{"compound": "Ru(0001) with 1 ML of H in fcc sites", "system": "O atom (in C3H2CoNO4; bonded to N, and to 2 Ru of the surface) of reacted Co(CO)3(NO) (turned into C3HCoNO4 (with H from the slab, on H and Ru)), θ = 0.99 nm⁻²", "method": "PBEsol ΔSCF on r2SCAN+rVV10 geometries", "remark": "not checked against measurements; other products may be lower", "core-level O 1s binding-energy shift (relative to O bonded to N in gaseous Co(CO)3(NO), after adding the adsorbate-free surface's work function) [eV]": -3.97}
{"compound": "the aqueous conversion of [Zr(C2O4)(H2O)6]²⁺ (dodecahedral, singlet, ligand bound by 2 carboxyl O) to [Zr(C2HO4)(OH)(H2O)4]²⁺ (pentagonal bipyramidal, singlet, ligand bound by 2 carboxyl O, protonated at carboxyl O)", "system": "balanced by liquid water; ligand, in any protonation state: oxalate", "method": "ωB97M-V/SMD//B3LYP-D4 with no outer waters", "remark": "not checked against measurements", "standard Gibbs energy change at 25 °C [kJ/mol]": 25.1}